DFT results

Within DFT (r2SCAN), a Zn atom (bonded to 4 O; 3.94 Å from the defect) at an O vacancy (charge 0; the missing O was bonded to 2 Ga and 1 Zn; nearest metals Zn at 1.6 Å, Ga at 1.8 Å, Ga at 1.8 Å, Zn at 3.2 Å and In at 3.4 Å) in a-InGaZnO$_4$ (cooling rate 270 K/ps) (remark: such values missed their lab check; a learned potential made the glass) is found to have a ⁶⁷Zn quadrupole coupling constant (C_Q) of -18.9 MHz and an electric field gradient asymmetry parameter of 0.74.
The reaction O-H* + Ru(tmm)(CO)3 → O-Ru(CO)3(tmm·H)* (Ru(tmm)(CO)3 = tricarbonyl(trimethylenemethane)ruthenium) at a full inhibitor layer of (3-aminopropyl)triethoxysilane (bound by APTES + H* → SiC7H18NO2* + C2H6O; 1.4 per nm²) on amorphous SiO$_2$ surface bearing 4.1 OH groups per nm² (1.45 nm² cell) was studied in rev-vdW-DF2//r2SCAN+rVV10 (remark: not checked against measurements; one patch of a glass that a learned potential made; the slab has a lower form), where its E(adsorbed products) − E(separated reactants) equals 0.53 eV.
Within r2SCAN on HSE06 geometries, a manganese interstitial complexed with a substitutional boron dopant in diamond cubic elemental silicon in Fd-3m (charge 0, spin 2, about Cs symmetry, nucleus: Si with 4 Si at 2.35 to 2.42 Å and 1 Mn at 2.81 Å, 2.81 Å from the atom with the most spin, mean of 2 alike) (remark: the isotropic part lacks core polarization) is found to have a ²⁹Si a$_{iso}$ of -4.29 MHz and an A$_{dip}$(²⁹Si) (A∥ = A$_{iso}$ + 2A_dip) of 0.39 MHz.